{"formula": "Ir1 Te2 Ti6", "sg": "P6̄2m", "xc": "r2SCAN", "wavelength (dip in reflectance) [nm]": 490, "reflectance (dip in reflectance) [%]": 50}
{"formula": "In4 Pd2 Y3", "sg": "P6̄", "xc": "r2SCAN", "wavelength (dip in reflectance) [nm]": 440, "reflectance (dip in reflectance) [%]": 49}
{"formula": "Mo1 Ru2 V5", "sg": "I4/mmm", "xc": "r2SCAN", "wavelength (dip in reflectance) [nm]": 440, "reflectance (dip in reflectance) [%]": 59}
{"formula": "Fe1 Ge1 Ru1 Ta1", "sg": "F4̄3m", "xc": "r2SCAN", "wavelength (dip in reflectance) [nm]": 700, "reflectance (dip in reflectance) [%]": 45}
{"formula": "Cu2 Ge1 Se2 Te1", "sg": "Imm2", "xc": "r2SCAN", "wavelength (dip in reflectance) [nm]": 660, "reflectance (dip in reflectance) [%]": 29}
{"formula": "Bi2 Hf3 Te2", "sg": "C2/m", "xc": "r²SCAN+rVV10", "wavelength (dip in reflectance) [nm]": 610, "reflectance (dip in reflectance) [%]": 39}
{"formula": "Sc2HfZr3N6", "sg": "C2/m", "xc": "r2SCAN", "wavelength (dip in reflectance) [nm]": 450, "reflectance (dip in reflectance) [%]": 7}
{"formula": "Y6IrAg5", "sg": "Cmmm", "xc": "r2SCAN", "wavelength (dip in reflectance) [nm]": 400, "reflectance (dip in reflectance) [%]": 31}
{"formula": "Fe2 Ge1 Nb1", "sg": "Fm3̄m", "xc": "r2SCAN", "wavelength (dip in reflectance) [nm]": 520, "reflectance (dip in reflectance) [%]": 47}
{"formula": "La2Rh3CuAl4", "sg": "P-4m2", "xc": "r2SCAN", "wavelength (dip in reflectance) [nm]": 580, "reflectance (dip in reflectance) [%]": 51}
{"formula": "Mo1 Rh1 Zr2", "sg": "Fm3̄m", "xc": "r2SCAN", "wavelength (dip in reflectance) [nm]": 520, "reflectance (dip in reflectance) [%]": 49}
{"formula": "Cm₂SiI₂", "sg": "P3̄m1", "xc": "r²SCAN+rVV10", "wavelength (dip in reflectance) [nm]": 460, "reflectance (dip in reflectance) [%]": 20}